formula	case	theory	remark	result
indium gallium oxide (amorphous, 2 In per 1 Ga)	O atom (bonded to 2 In and 1 Ga; 2.75 Å from the defect) at an O vacancy holding one H (charge -1; as H on metal; the missing O was bonded to 2 In and 1 Ga; nearest metals In at 1.8 Å, In at 2.2 Å, Ga at 2.9 Å, Ga at 3.2 Å and Ga at 3.2 Å)	r²SCAN	such values missed their lab check; a learned potential made the glass; it may ionize in a larger cell; metals trap two of the electrons, and in HSE06 such forms are almost never as stable as charge +1	NQCC C_Q for ¹⁷O 4.07 MHz; asymmetry parameter η of the electric field gradient tensor 0.13
2×1-reconstructed (100) face of silicon with one hydrogen atom chemisorbed on every dimer atom	band of the Si-H stretch of SiH bonded to three Si (2 modes per cell) at the reacting site before the step Si-H* + HfBr4 → Si-HfBr3* + HBr, computational cell 1.2 nm² in area	rev-vdW-DF2	-	average length of the stretching bonds 1.505 Å